Simulation summary

compound & case & theory & remark & Ni 2p3/2 BE (vs. EF, one-point calibration to experiment) [eV] & ΔBE(Ni 2p3/2) vs. the substrate peak [eV] \\
\hline
pristine NiAl(110) & surface Ni atom (bonded to 6 Al and 4 Ni, and to C of the adsorbate; 0.1 Å above the adsorbate-free surface's top heavy atom) beside intact adsorbed CF2, coverage 1.08 per nm² & RPBE ΔSCF on r2SCAN+rVV10 geometries & its lab check passed, but had no case like this; at best metastable, as a reacted form is lower & 853.48 & 0.61 \\